Calculated properties

Si dangling bond (backed by two Si and one O) near the interface of SiO2 on Si(001) (model 3), 0.7 Å into the Si from interface 2, total charge +1, reaction: Si-H → bare Si + H in a nearby bond / HSE06 hybrid DFT (remark: one path at one site in one model; this method missed its lab check) / activation energy for the reverse reaction, Ea,r 0.73 eV
Al2O3 on the In-terminated InP(001) surface, O atom (bonded to 3 Al at 1.74 to 1.91 Å; 1.7 Å into the amorphous Al2O3 from the interface) in a stack / PBEsol ΔSCF on HSE06 geometries (remark: atoms' shifts narrowly missed their lab check; one small model of the interface) / O 1s core-level shift with respect to the mean binding energy in the a-Al2O3 interior -0.92 eV / initial-state O 1s CLS (vs. a-Al2O3 interior average) -0.75 eV / electronic relaxation contribution to the O 1s BE shift from the average over interior oxygen atoms of the amorphous Al2O3 -0.17 eV
the reaction EtCpH* → (EtCp)* + H* on Rh(211), EtCpH: 1-ethylcyclopentadiene / optB88-vdW//rev-vdW-DF2 (remark: not checked against measurements) / energy change of the surface reaction, each species adsorbed on its own -0.23 eV
Al(CH2CHCH2)(N(CH3)2)2 on the Al/Co-terminated CoAl(110) surface / detailed balance with unit sticking on optB88-vdW//rev-vdW-DF2 (remark: the same calculation in rev-vdW-DF2 missed its lab check on binding energies; the program warned about an electronic state) / log10 of the rate constant for desorption in s⁻¹ at 200 °C -13.0 / log10 of the rate constant for desorption in s⁻¹ at 300 °C -6.8 / log10 of the rate constant for desorption in s⁻¹ at 400 °C -2.5
Ca-Nb co-doped wurtzite GaN with 33.3% Ca and 16.7% Nb on the cation sites, zero pressure, one Ga24Ca16Nb8N48 SQS / r2SCAN+rVV10 (remark: not checked against measurements) / static relative permittivity εr normal to c at constant strain 14.09 / ε33^S (static) 15.24
clean RuAl(110), surface Ru atom (bonded to H, 6 Al and 4 Ru, and to Al of the adsorbate; 0.1 Å above the adsorbate-free surface's top heavy atom) beside intact adsorbed AlHMe2, at a coverage of 1.00/nm² / r2SCAN+rVV10 (remark: partly dissociated, with a bond stretched by over 18%; at best metastable, as a reacted form is lower) / bond length d(Ru-H) 1.66 Å / min. Ru-Al bond distance 2.56 Å / max. Ru-Al bond distance 2.67 Å / lower end of the Ru–Ru bond-length range 2.94 Å / d_max(Ru–Ru) 3.10 Å / r(Ru_surf–Al_ads) 2.56 Å
reaction Ta(CH3O)N* → TaN* + CH3O* on N-terminated ε-TaN(10-11) / RPBE//rev-vdW-DF2 (remark: this method puts whole depositions too far uphill) / energy change of the surface reaction, each species adsorbed on its own 0.46 eV
breaking of the silicon-silicon bond in SiH2(OH)-SiF3 (a molecular model of silicon) by the F⁻ ion in water, 3 extra explicit H2O, [etchant] = 1 M, associative pathway / LC-ωPBE-D3(BJ)/SMD//B3LYP-D4 (remark: this method missed its lab check; the change with temperature is unreliable) / decadic logarithm of the Eyring–Polanyi rate per bond in s⁻¹ at 80 °C with etchant at 1 mol dm⁻³ 5.8
rocksalt-structured AlN with 4.17% of its cation sites taken by Mg and 4.17% by Hf, zero pressure, one Al44Mg2Hf2N48 SQS / GGA-PBEsol (remark: the same calculation in HSE06 missed its lab check) / calculated Eg (counting any defect levels) 2.90 eV
polar orthorhombic (Pca21) Hf0.5Zr0.5O2 with Ta on 3.12% of the cation sites and N on 1.56% of the anion sites, zero pressure, one Zr16Hf15TaO63N SQS / r2SCAN+rVV10 / ECN(Ta) 6.5 / mean bond length of tantalum atoms 2.057 Å / ECN(Hf) 6.8 / mean bond length of hafnium atoms 2.133 Å / ECN(Zr) 6.7 / mean bond length of zirconium atoms 2.146 Å
a-In–Ga–Zn–O with cation ratio In:Ga:Zn = 2:1:1, Ga atom (bonded to 4 O; 3.45 Å from the defect) at an O vacancy (charge 0; the missing O was bonded to 2 In and 2 Zn; nearest metals In at 1.3 Å, In at 1.8 Å, Zn at 2.3 Å, Zn at 2.7 Å and Ga at 3.5 Å) / HSE06 on r2SCAN geometries (remark: such values missed their lab check; a learned potential made the glass; includes a lasting rearrangement of the glass) / ⁷¹Ga quadrupolar coupling constant C_Q -31.0 MHz
the reaction 2 Ru(CO)5(g) + Si3H8(g) → Ru2Si3(s) + 10 CO(g) + 4 H2(g) / CCSD(T) with measured sublimation enthalpies and rev-vdW-DF2's formation energy of the solid / heat of reaction at 298 K (ΔH) -0.45 eV
amorphous Al2O3 film on amorphous In3GaZn2O8, In atom (bonded to 4 O at 2.14 to 2.29 Å and 1 Zn at 2.60 Å; 2.2 Å from the defect's centre; 4.6 Å into the amorphous In3GaZn2O8 from the interface) at an O vacancy (charge 0; 2.8 Å into the amorphous In3GaZn2O8 from the interface) in a stack / HSE06 hybrid DFT (remark: one small model of the interface; includes a wider rearrangement of the stack) / q_In (IAO, ground state) 0.55 e
fluorine substituting for oxygen in amorphous indium zinc oxide with In:Zn = 1:5, EF at CBM, vs. ½F2 and ½O2, original O-site coordination: 1 Zn (1.98 Å) + 2 In (2.09, 2.10 Å) / HISS (remark: a learned potential made the glass; not checked against measurements; one site in one model) / E_form, charge state +1 -1.27 eV
amorphous InGaZnO4 with a low mass density of 4.75 g cm⁻³, O atom (bonded to 2 In, 1 Ga and 1 Zn at 1.88 to 2.28 Å), quenched, defect-free, sample ID 7 / HSE06 on r2SCAN geometries (remark: such values missed their lab check; a learned potential made the glass) / ¹⁷O QCC (C_Q) 2.80 MHz
methylated a-SiO2 representing SiOCH, with surface densities of 2.8 nm⁻² for Si-CH3 and 1.4 nm⁻² for OH, reaction O-H* + Ru(C6H6)(chd) → O-Ru(C6H6)(chd·H)* (Ru(C6H6)(chd) = (benzene)(1,3-cyclohexadiene)ruthenium) at a full inhibitor layer of acetic acid (bound by AcOH + OH* → C2H3O2* + H2O; 0.7 per nm²), lateral cell area 1.45 nm², under 10 Pa of gas / transition-state theory on HSE06-D3(BJ)//r2SCAN+rVV10 (remark: not checked against measurements; a spectator ligand has slipped on or left its metal; from a constrained structure, not a true saddle; one patch of a glass that a learned potential made; the slab may have a lower form; with estimated vibrations) / Arrhenius activation energy of the reaction from the adsorbed state at 250 °C 2.22 eV / log10(k/s⁻¹) from the adsorbed state at 250 °C -9.9 / log10 of the rate constant of the reverse reaction in s⁻¹ at 250 °C 6.1 / log10 of the site-normalised forward rate (s⁻¹) at 250 °C, reverse step neglected -18.0